Calculated properties

| compound | space group | case | theory | remark | calculated bandgap energy [eV] | measured |
|---|---|---|---|---|---|---|
| sylvite (potassium chloride) | - | - | PW91 | - | 5.14 | band gap = 8.5 eV (NaCl type) |
| Pt2Al3 | P-3m1 | - | PBE | - | 0.00 | - |
| GeSiN2O | Cc | (010) surface, 11.3 Å film | PBEsol | - | 2.46 | - |
| Mg6SbPAs2 | #42 | - | r2SCAN+D3(BJ) | - | 1.39 | - |
| Au-Al-Ga compound AuAlGa | #216 | - | r2SCAN+D3(BJ) | - | 0.00 | - |
| ilmenite-type LN | - | - | PBEsol | - | 3.97 | LiNbO3 (R3c): band gap = 4.0 eV (approximate) |
| scandium mononitride | - | (001) slab, t ≈ 11 Å, outermost Sc atoms replaced with In | PBEsol | doubtful: the gap is so narrow that the bands may be crossed or inverted | 0.12 | - |
| In2TeSe | #31 | - | PBE0@PBE | - | 1.76 | - |
| orthorhombic strontium zirconium oxide | #62 | - | HSE06@PBE | - | 5.71 | - |
| Hf3ZrS4Se4 | #156 | - | HSE06@PBE | - | 1.32 | - |
| HfZr3C2N2 | Cmmm | - | r²SCAN | - | 0.00 | - |
| Au-Ag-In-Sn compound Au2Ag7In2Sn | #38 | - | PBEsol | - | 0.00 | - |
| rhombohedral antimony(III) selenide | - | isolated sheet, 2 ML | PBE+D3(BJ) | - | 0.28 | bulk Sb2Se3 (phase not stated): band gap = 1.18 eV (direct) |
| periclase (magnesia) | - | (001) surface, t_film = 6.3 Å | r²SCAN | - | 4.16 | bulk MgO (rocksalt, Fm-3m): band gap = 7.77 eV (300 K) |
| TaNb3C2N2 | #139 | - | PBEsol | - | 0.00 | - |
| elemental silver | - | (0001) slab, t ≈ 12 Å, outermost Ag atoms replaced with Au | BLYP | - | 0.00 | - |